When gaseous PH2(NiPr2)⁺ (doublet, cation of: (diisopropylamino)phosphine) is calculated with ωB97X-D3(BJ) (remark: the ion is at best metastable), the P(center)–H(ligand) distance is 1.411 Å, the P–N distance is 1.673 Å, the angle H-P-H is 103 degrees, the H-P-N bond angle (min.) is 101 degrees and the largest ∠H–P–N is 103 degrees.